Task: estimate the r2SCAN+rVV10 result for the removal of one surface atom as H2O(g) on initially bare rutile TiO2(110), after adsorbing 2.6 HCl per nm² (1.15 nm² cell) (remark: not checked against measurements; an upper bound; sensitive to the slab's thickness).
Answer: energy cost of removal at the easiest site found, with any ligands abstracted from the surface 2.30 eV

Task: estimate the RPBE//r2SCAN+rVV10 result for the removal of one surface atom as RuCl3(g) on RuO2(110), initially unterminated, after 7.7 O/nm² were exchanged for 2 Cl each (1.18 nm² slab cell) (remark: not checked against measurements; a rebuilt layer, which a real surface needn't reach; an upper bound; its electronic state is in doubt).
Answer: energy cost of removal at the easiest site found, with any ligands abstracted from the surface 1.85 eV

Q: What does r2SCAN+rVV10 give for the removal of one surface atom as CF2(g) on F-adsorbed diamond(100) (θ = 4.0 F/nm², clean starting surface: 2×1, symmetric dimers) (1.01 nm² slab cell) (remark: not checked against measurements; an upper bound; its electronic state is in doubt; r2SCAN+rVV10's magnetism here may be an artefact)?
A: The energy cost of removal at the easiest site found, with any ligands abstracted from the surface is 8.18 eV.

Q: What does r2SCAN+rVV10 give for the removal of one surface atom as AlCl3(g) on Cl-covered Al(110) at a coverage of 6.7 Cl atoms/nm², starting from the clean surface (0.90 nm² slab cell) (remark: not checked against measurements; an upper bound)?
A: The energy cost of removal at the easiest site found, with any ligands abstracted from the surface is 1.73 eV.

Task: estimate the rev-vdW-DF2//r2SCAN+rVV10 result for the removal of one surface atom as NF3(g) on TiN(100) slab, initially bare, with F surface coverage of 22.4 atoms per square nanometre (0.71 nm² slab cell) (remark: not checked against measurements; a rebuilt layer, which a real surface needn't reach; an upper bound; the slab may be too thin).
Answer: energy cost of removal at the easiest site found, with any ligands abstracted from the surface 11.74 eV

Q: What does RPBE//r2SCAN+rVV10 give for the removal of one surface atom as Ir(g) on initially bare Ir(100), after adsorbing 0.9 H per nm² (1.18 nm² cell) (remark: not checked against measurements; an upper bound)?
A: The energy cost of removal at the easiest site found, with any ligands abstracted from the surface is 7.16 eV.

Task: estimate the RPBE//r2SCAN+rVV10 result for the removal of one surface atom as Mo(g) on Mo(110), with half a layer of O in threefold hollows (2×1), after adsorbing 7.2 F per nm² (1.12 nm² cell) (remark: not checked against measurements; a rebuilt layer, which a real surface needn't reach; an upper bound).
Answer: energy cost of removal at the easiest site found, with any ligands abstracted from the surface 6.20 eV

Task: estimate the r2SCAN+rVV10 result for the removal of one surface atom as SiH4(g) on 4H-SiC(0001), with one H on each top Si atom, after adsorbing 4.1 H per nm² (0.98 nm² cell) (remark: not checked against measurements; a rebuilt layer, which a real surface needn't reach; an upper bound; on the hexagonally stacked one of this polytype's two terraces).
Answer: energy cost of removal at the easiest site found, with any ligands abstracted from the surface 1.46 eV

Task: estimate the RPBE//r2SCAN+rVV10 result for the removal of one surface atom as ZrF4(g) on rearranged surface-fluorinated m-ZrO2(-111) slab bearing F, with HF adsorbed at an areal density of 6.0 nm⁻² (1.33 nm² slab cell) (remark: not checked against measurements; a rebuilt layer, which a real surface needn't reach; an upper bound).
Answer: energy cost of removal at the easiest site found, with any ligands abstracted from the surface 0.66 eV

Q: What does r2SCAN+rVV10 give for the removal of one surface atom as SiBr3(g) on initially clean Si(100)-p(2×2) with buckled dimers after adsorption of 13.5 Br atoms per nm² (1.18 nm² slab cell) (remark: not checked against measurements; a rebuilt layer, which a real surface needn't reach; an upper bound)?
A: The energy cost of removal at the easiest site found, with any ligands abstracted from the surface is 2.48 eV.

Task: estimate the HSE06//r2SCAN+rVV10 result for the removal of one surface atom as H2O(g) on initially bare amorphous InGaZnO4, after adsorbing 12.0 HCl per nm² (1.16 nm² cell) (remark: not checked against measurements; a rebuilt layer, which a real surface needn't reach; an upper bound; one patch of a glass that a learned potential made).
Answer: energy cost of removal at the easiest site found, with any ligands abstracted from the surface 1.16 eV

Q: What does HSE06//r2SCAN+rVV10 give for the removal of one surface atom as H2O(g) on initially bare bixbyite In2O3(111), after adsorbing 5.1 HBr per nm² (1.78 nm² cell) (remark: not checked against measurements; a rebuilt layer, which a real surface needn't reach; an upper bound)?
A: The energy cost of removal at the easiest site found, with any ligands abstracted from the surface is 0.73 eV.

Q: What does RPBE//r2SCAN+rVV10 give for the removal of one surface atom as SiO(g) on Si0.5Ge0.5(100) with 6.5 O atoms per nm² adsorbed onto its 2×1 phase of doubly Cl-occupied dimers (one Cl on each atom) (1.23 nm² slab cell) (remark: not checked against measurements; a rebuilt layer, which a real surface needn't reach; an upper bound; one random arrangement of the alloy)?
A: The energy cost of removal at the easiest site found, with any ligands abstracted from the surface is 3.00 eV.

Task: estimate the rev-vdW-DF2//r2SCAN+rVV10 result for the removal of one surface atom as GaCl3(g) on GaAs(110) slab, initially bare, with Cl surface coverage of 17.7 atoms per square nanometre (1.35 nm² slab cell) (remark: not checked against measurements; a rebuilt layer, which a real surface needn't reach; an upper bound).
Answer: energy cost of removal at the easiest site found, with any ligands abstracted from the surface 0.83 eV

Q: What does r2SCAN+rVV10 give for the removal of one surface atom as ZnF2(g) on hydroxylated wz-ZnO(0001) with a bridging OH density of 5.6 nm⁻², after 3.7 nm⁻² of the OH were replaced by F (1.08 nm² slab cell) (remark: not checked against measurements; an upper bound; the polar slab has an unscreened field)?
A: The energy cost of removal at the easiest site found, with any ligands abstracted from the surface is 4.32 eV.

Task: estimate the r2SCAN+rVV10 result for the removal of one surface atom as HfF4(g) on rearranged model of F-containing a-HfO2 with O replaced at an areal density of 5.0 nm⁻² by 2 F per O (1.20 nm² slab cell) (remark: not checked against measurements; a rebuilt layer, which a real surface needn't reach; an upper bound; one patch of a glass that a learned potential made).
Answer: energy cost of removal at the easiest site found, with any ligands abstracted from the surface 3.46 eV

Q: What does HSE06//r2SCAN+rVV10 give for the removal of one surface atom as AlF3(g) on rearranged model of F-containing a-Al2O3 with O replaced at an areal density of 5.4 nm⁻² by 2 F per O (1.11 nm² slab cell) (remark: not checked against measurements; a rebuilt layer, which a real surface needn't reach; an upper bound; one patch of a glass that a learned potential made)?
A: The energy cost of removal at the easiest site found, with any ligands abstracted from the surface is 2.88 eV.

Task: estimate the r2SCAN+rVV10 result for the removal of one surface atom as RuCl4(g) on Cl-covered Ru(0001) at a coverage of 15.9 Cl atoms/nm², starting from the clean surface (0.76 nm² slab cell) (remark: not checked against measurements; a rebuilt layer, which a real surface needn't reach; an upper bound).
Answer: energy cost of removal at the easiest site found, with any ligands abstracted from the surface 1.65 eV

Task: estimate the r2SCAN+rVV10 result for the removal of one surface atom as SiF4(g) on α-cristobalite SiO2(101) precovered with 4.9 F/nm², with 2.5 O/nm² each then replaced by 2 F (1.63 nm² slab cell) (remark: not checked against measurements; an upper bound).
Answer: energy cost of removal at the easiest site found, with any ligands abstracted from the surface 6.33 eV

Task: estimate the HSE06//r2SCAN+rVV10 result for the removal of one surface atom as H2O(g) on reconstructed clean β-Ga2O3(010) surface after adsorption of 14.6 H/nm² (1.37 nm² slab cell) (remark: not checked against measurements; a rebuilt layer, which a real surface needn't reach; an upper bound).
Answer: energy cost of removal at the easiest site found, with any ligands abstracted from the surface 0.42 eV

Task: estimate the RPBE//r2SCAN+rVV10 result for the removal of one surface atom as CuBr2(g) on Br-covered Cu(100) at a coverage of 3.9 Br atoms/nm², starting from the clean surface (1.01 nm² slab cell) (remark: not checked against measurements; an upper bound).
Answer: energy cost of removal at the easiest site found, with any ligands abstracted from the surface 3.18 eV

Task: estimate the r2SCAN+rVV10 result for the removal of one surface atom as SiCl4(g) on initially pristine (10-10) surface of β-Si3N4 in which 3.0 nitrogen atoms per nm² have each been exchanged for 3 Cl (1.32 nm² slab cell) (remark: not checked against measurements; a rebuilt layer, which a real surface needn't reach; an upper bound; this coverage is unstable against its neighbours, or a lower structure was missed).
Answer: energy cost of removal at the easiest site found, with any ligands abstracted from the surface 5.68 eV

Q: What does rev-vdW-DF2//r2SCAN+rVV10 give for the removal of one surface atom as PH3(g) on initially bare InP(110), after adsorbing 8.2 H per nm² (1.47 nm² cell) (remark: not checked against measurements; an upper bound)?
A: The energy cost of removal at the easiest site found, with any ligands abstracted from the surface is 1.06 eV.

Q: What does r2SCAN+rVV10 give for the removal of one surface atom as NiI2(g) on (010) surface of NiSi (indexed in Pnma with b as the shortest axis), initially clean, following adsorption of 3.5 iodine atoms per nm² (1.13 nm² slab cell) (remark: not checked against measurements; a rebuilt layer, which a real surface needn't reach; an upper bound; the starting surface has a lower form)?
A: The energy cost of removal at the easiest site found, with any ligands abstracted from the surface is 5.13 eV.

Task: estimate the HSE06//r2SCAN+rVV10 result for the removal of one surface atom as NH3(g) on GaN(0001) surface precovered with 3/4 ML OH and 1/4 ML H2O atop Ga, with 3.8 HCl per nm² then adsorbed (1.05 nm² slab cell) (remark: not checked against measurements; a rebuilt layer, which a real surface needn't reach; an upper bound; the polar slab has an unscreened field; the starting surface has a lower form).
Answer: energy cost of removal at the easiest site found, with any ligands abstracted from the surface 2.12 eV

Q: What does RPBE//r2SCAN+rVV10 give for the removal of one surface atom as NH3(g) on AlN(0001) surface precovered with 3/4 ML NH2 and 1/4 ML NH3 atop Al, with 4.0 HF per nm² then adsorbed (1.00 nm² slab cell) (remark: not checked against measurements; an upper bound; the polar slab has an unscreened field)?
A: The energy cost of removal at the easiest site found, with any ligands abstracted from the surface is 0.10 eV.

Q: What does RPBE//r2SCAN+rVV10 give for the removal of one surface atom as Ti(g) on rearranged form of bare C54-TiSi2(001), after adsorbing 5.1 H per nm² (1.57 nm² slab cell) (remark: not checked against measurements; an upper bound)?
A: The energy cost of removal at the easiest site found, with any ligands abstracted from the surface is 6.23 eV.

Q: What does RPBE//r2SCAN+rVV10 give for the removal of one surface atom as Pt(g) on Cl-covered Pt(110) at a coverage of 2.3 Cl atoms/nm², starting from the clean surface (0.87 nm² slab cell) (remark: not checked against measurements; an upper bound; its electronic state is in doubt; r2SCAN+rVV10's magnetism here may be an artefact)?
A: The energy cost of removal at the easiest site found, with any ligands abstracted from the surface is 4.68 eV.

Task: estimate the r2SCAN+rVV10 result for the removal of one surface atom as RuI4(g) on initially bare RuAl(110), after adsorbing 8.0 I per nm² (1.00 nm² cell) (remark: not checked against measurements; an upper bound; r2SCAN+rVV10's magnetism here may be an artefact).
Answer: energy cost of removal at the easiest site found, with any ligands abstracted from the surface 6.40 eV

Q: What does r2SCAN+rVV10 give for the removal of one surface atom as MoF6(g) on monolayer MoS2 with F_S substitutions at a density of 8.6 nm⁻² (1.40 nm² slab cell) (remark: not checked against measurements; a rebuilt layer, which a real surface needn't reach; an upper bound)?
A: The energy cost of removal at the easiest site found, with any ligands abstracted from the surface is 12.63 eV.

Task: estimate the rev-vdW-DF2//r2SCAN+rVV10 result for the removal of one surface atom as GeF2(g) on initially clean Ge(100)-p(2×2) with buckled dimers after adsorption of 4.7 F atoms per nm² (1.28 nm² slab cell) (remark: not checked against measurements; an upper bound).
Answer: energy cost of removal at the easiest site found, with any ligands abstracted from the surface 2.03 eV

Task: estimate the r2SCAN+rVV10 result for the removal of one surface atom as RhO2(g) on O-covered Rh(100) at a coverage of 3.5 O atoms/nm², starting from the clean surface (1.15 nm² slab cell) (remark: not checked against measurements; an upper bound; its electronic state is in doubt).
Answer: energy cost of removal at the easiest site found, with any ligands abstracted from the surface 7.49 eV